When K4CuCl5 (potassium copper chloride) (P2_1/m, #11) is calculated with r²SCAN, the depth of the self-trapped hole's level is 1.69 eV and the hole self-trapping energy is 0.86 eV. When white phosphorus (P-1, #2) is calculated with r2SCAN+rVV10, the depth of the self-trapped hole's level is 0.41 eV and the hole self-trapping energy is 0.01 eV. When barium iodide (Fm-3m, #225) is calculated with r²SCAN, the depth of the self-trapped hole's level is 1.89 eV and the hole self-trapping energy is 0.44 eV. When strontium hexagallate magnetoplumbite is calculated with r²SCAN, the depth of the self-trapped hole's level is 1.63 eV and the hole self-trapping energy is 0.57 eV. We ran r2SCAN+rVV10 on β-zinc chloride (P2_1/c, #14) and found that its depth of the self-trapped hole's level is 2.26 eV and its hole self-trapping energy is 0.79 eV. We ran r2SCAN+rVV10 on Mg4Zn4P12ON24 (Cm, #8) and found that its depth of the self-trapped hole's level is 1.52 eV and its hole self-trapping energy is 0.67 eV. When tetragonal rutile tin dioxide is calculated with r²SCAN, the depth of the self-trapped hole's level is 1.11 eV and the hole self-trapping energy is 0.19 eV. When ScV3O9 (C2/c) is calculated with r²SCAN, the depth of the self-trapped hole's level is 1.48 eV and the hole self-trapping energy is 0.60 eV. When Na3Li8CuAl12O24 (P1, #1) is calculated with r²SCAN, the depth of the self-trapped hole's level is 1.74 eV and the hole self-trapping energy is 0.81 eV. We ran r2SCAN+rVV10 on K2CaBr4 (potassium calcium bromide) (Pbam, #55) and found that its depth of the self-trapped hole's level is 2.23 eV, its hole self-trapping energy is 0.70 eV and its hole hopping barrier is 0.34 eV. When Cd2Zn4(NH2)3F9 (P2_1, #4) is calculated with r²SCAN, the depth of the self-trapped hole's level is 2.39 eV and the hole self-trapping energy is 1.06 eV. We ran r2SCAN+rVV10 on C6H5O3N (P2_1, #4) and found that its depth of the self-trapped hole's level is 1.82 eV and its hole self-trapping energy is 0.85 eV. We ran r²SCAN on MgAs2O6 (P-31m) and found that its depth of the self-trapped hole's level is 2.04 eV, its hole self-trapping energy is 0.81 eV and its depth of the level of a hole self-trapped on O is 2.04 eV. When Y2O2S (P63/mmc) is calculated with r²SCAN, the depth of the self-trapped hole's level is 1.23 eV and the hole self-trapping energy is 0.18 eV. We ran r²SCAN on BaSr2Ge3O9 (P-1, #2) and found that its depth of the self-trapped hole's level is 2.35 eV and its hole self-trapping energy is 1.00 eV.